DFT results

When BaLaTi$_{2}$O$_{6}$ (space group Fm$\bar{3}$m) (same cell size and shape as BaLaFe$_{2}$O$_{6}$) is calculated with LDA, the N(E) within ~0.2 eV of E$_{F}$ is 0.216 states/eV per atom.
When BaPbTi$_{2}$O$_{6}$ (space group Amm2) is calculated with GLLB-SC, the computed electronic band gap is 3.86 eV.
We ran PBEsol on Mg$_{2}$HgZnS$_{4}$ (space group P4mm) (remark: without LO-TO splitting) and found that its ω$_{max}$(Γ) is 301 cm⁻¹.
We ran LDA+SOC on SnTe$_{2}$ (space group P$\bar{3}$m1) and found that its computed electronic band gap is 0.00 eV.
We ran PBEsol on a sheet of SnO (+3% uniaxial strain along the shortest lattice vector, other dimensions fixed) and found that its average electron effective mass is 0.44 mₑ.
When Zn$_{2}$SSe (space group P3m1) ((0001) biaxial strain, ε = +3%) is calculated with HSE06@PBE, the computed electronic band gap is 2.50 eV.
When NbZn$_{2}$ (space group Fd$\bar{3}$m) is calculated with r2SCAN+SOC (remark: doubtful), the total density of states (TDOS) at E$_{F}$ is 0.339 states/eV per atom.
We ran PBEsol on LiTl$_{2}$InF$_{6}$ (space group Fm$\bar{3}$m) (-1% uniaxial deformation along [001]) and found that its computed electronic band gap is 3.93 eV.
When Sn$_{3}$Si$_{5}$ (space group R3m) is calculated with GFN1-xTB (tight binding), the average volume per atom is 25.7 Å3/atom.
When ZrTiSi$_{2}$ (space group Pmc2$_{1}$) (-1% uniaxial deformation along [001]) is calculated with PET-OMat-S (machine-learned potential), the strain energy E$_{s}$ is 0.782 meV atom⁻¹ and the tension-positive uniaxial stress is -1.555 GPa.
We ran LDA on MgGeN2 (space group P3m1) (remark: doubtful) and found that its lowest ω$_{opt}$(Γ) (< 0 if imaginary) is 161.6 cm⁻¹.
We ran HSEsol on a sheet of GeSb$_{2}$S$_{4}$ and found that its computed electronic band gap is 0.41 eV.
When HfZrTa$_{2}$Te$_{8}$ (space group P2/m) is calculated with PBE+D3(BJ), the ΔE$_{f}$ is -0.56 eV atom⁻¹.
We ran GFN1-xTB (tight binding) on CuAu-ordered InGaP$_{2}$ (space group P$\bar{4}$m2) (uniaxial [110] strain of +1.5%, laterally clamped) and found that its lowest ω$_{opt}$(Γ) (< 0 if imaginary) is 71.71 cm⁻¹.
When MnPtF4 (space group I4/mcm) is calculated with PBE+U, the computed band gap on the k-point mesh, which may exceed the true gap (0 if below 0.1 eV) is 1.43 eV.
We ran EAM (force field) on CoPdNi$_{2}$ (space group C2/m) and found that its average volume per atom is 12.1 Å3/atom.
When ZnGaS$_{2}$Cl (space group P2/m) (at 3 GPa) is calculated with PBE, the average volume per atom is 19.8 Å3/atom.
We ran LDA on Ga2SeTe2 (space group R3m) and found that its N(E) within ~0.2 eV of E$_{F}$ is 0.429 states/eV per atom.
We ran MACE-MPA-0 (machine-learned potential) on WVO$_{4}$ (space group P2$_{1}$/c) and found that its average volume per atom is 11.7 Å3/atom.
When Ge$_{4}$SSe$_{3}$ (space group Pm) ((001) biaxial strain, ε = +2.4%) is calculated with rSCAN, the directional harmonic mean hole mass ⟨1/m$_{h}$*⟩⁻¹ is 0.526 mₑ.
When Hf2WTi2N5 (space group Imm2) is calculated with PBE, the average volume per atom is 10.6 Å3/atom.
When PdIn (space group Pm-3m) (at 6 GPa) is calculated with PET-OMAD-S (machine-learned potential), the average volume per atom is 16.4 Å3/atom.
We ran PBE on YSeH (space group P-6m2) (+1% biaxial strain in the (0001) plane) and found that its lowest ω$_{opt}$(Γ) (< 0 if imaginary) is 175.8 cm⁻¹, its orientationally averaged electronic relative permittivity ε$_{r}$,∞ is 8.770 and its direction-averaged n(0) is 2.961.
When hexagonal diamond Si (+1.2% uniaxial deformation along [1$\bar{1}$00]) is calculated with HSE06@PBE, the computed lowest direct band-gap energy E$_{dir}$ is 1.519 eV. In experiments on unstrained Si (diamond, Fd-3m), the smallest direct gap is 3.4 eV (approximate).